Computed values

1. AlB2-type NbB2 [No. 191], Nb-site Ba (BaNb), on 1 of 8 sublattice sites: r²SCAN ΔE_sub 7.58 eV